Calculated properties

Al_Si–H complex near the interface between SiO₂ and the polar faces of 4H-SiC, interface 1 (SiO₂ on the silicon face, (0001), of 4H-SiC), 5.9 Å into the 4H-SiC; HISS (remark: one site in one model; not checked against measurements); binding energy with respect to atomic H (positive = exothermic binding), q = 0 → 0 2.29 eV; H binding energy E_B w.r.t. the free atom in the p-type limit (E_F at the VBM of 4H-SiC, positive means bound) 2.29 eV; binding energy with respect to free atomic hydrogen for a mid-gap Fermi level in 4H-SiC (positive means favourable) 1.22 eV; BE w.r.t. free H atom (positive = bound, E_F at 4H-SiC CB edge) -0.61 eV
H-decorated N vacancy close to the interface of Si₃N₄ on Si(001), 0.3 Å into the a-Si₃N₄ from interface 1; HSE06 (remark: one site in one model; the carrier is trapped on other atoms nearby; the defect moves or rebonds away from this site; includes a wider rearrangement of the stack; its depth differs with its charge; not checked against measurements); binding energy with respect to atomic H (positive = exothermic binding), q = 0 → 0 4.60 eV
N_O with added H near the a-HfO₂/a-In₃GaZn₂O₈ interface, 6.4 Å into the a-In₃GaZn₂O₈ from interface 1; r2SCAN (remark: one site in one model; includes a wider rearrangement of the stack; the passivant doesn't stay bonded at the defect; its depth differs with its charge; not checked against measurements); binding energy with respect to atomic H (positive = exothermic binding), q = +3 → +3 3.98 eV; hydrogen binding energy (positive when bound, relative to the free atom) for a midgap Fermi level in amorphous In₃GaZn₂O₈ 3.74 eV
C_O with added H near the a-HfO₂/a-InGaZnO₄ interface, 6.1 Å into the a-InGaZnO₄ from interface 1; r2SCAN (remark: one site in one model; includes a wider rearrangement of the stack; an unsure charge correction; the passivant doesn't stay bonded at the defect; its depth differs with its charge; not checked against measurements); detachment energy of hydrogen as a free atom when the Fermi level lies at the valence band edge of amorphous InGaZnO₄ 4.61 eV; hydrogen binding energy (positive when bound, relative to the free atom) for a midgap Fermi level in amorphous InGaZnO₄ 3.86 eV; binding energy of H relative to a free H atom (positive if bound), Fermi level at the CBM of amorphous InGaZnO₄ 3.10 eV
C_O+H near the a-SiO₂/a-InGaZnO₄ interface (model 2), 1.7 Å into the a-SiO₂ from interface 1; HSE06 (remark: one site in one model; includes a wider rearrangement of the stack; an unsure charge correction; the passivant doesn't stay bonded at the defect; a nearby site is lower; a lower state of another sort isn't counted; not checked against measurements); detachment energy of hydrogen as a free atom when the Fermi level lies at the valence band edge of amorphous InGaZnO₄ 4.21 eV; hydrogen binding energy (positive when bound, relative to the free atom) for a midgap Fermi level in amorphous InGaZnO₄ 2.90 eV
In on Si's site with added H near the interface of Si4O5N2 on Si(001), 3.4 Å into the Si from interface 1; r2SCAN (remark: one site in one model; not checked against measurements); binding energy referenced to a single H atom in vacuum (p-type limit with E_F at the Si VBM, positive for exothermic binding) 2.55 eV; binding energy E_b with respect to a free H atom (E_F at Si mid-gap, E_b > 0 if bound) 2.17 eV; binding energy E_b with respect to a free H atom (E_F at the Si CBM, E_b > 0 if bound) 1.79 eV
Ga dangling bond with N_3 back-bonding and an added H, near the SiO₂/Al₀.₂₅Ga₀.₇₅N interface on the polar faces, interface 1: metal-face Al₀.₂₅Ga₀.₇₅N(0001)/SiO₂, 0.6 Å into Al₀.₂₅Ga₀.₇₅N; r2SCAN (remark: one site in one model; a lower structure may be missing; a form with H as a separate proton is probably lower; not checked against measurements); binding energy with respect to atomic H (positive = exothermic binding), q = 0 → 0 3.38 eV; binding energy relative to an isolated H atom (positive if bound) with the Fermi level at the valence band maximum of Al₀.₂₅Ga₀.₇₅N 1.00 eV
near-interface N_Si–H complex in SiO₂/Si(001) model 3, at a depth of 3.9 Å in the Si from interface 1; HISS (remark: one site in one model; not checked against measurements); binding energy with respect to atomic H (positive = exothermic binding), q = 0 → 0 3.33 eV; binding energy referenced to a single H atom in vacuum (p-type limit with E_F at the Si VBM, positive for exothermic binding) 3.28 eV; binding energy E_b with respect to a free H atom (E_F at Si mid-gap, E_b > 0 if bound) 3.33 eV; binding energy E_b with respect to a free H atom (E_F at the Si CBM, E_b > 0 if bound) 2.94 eV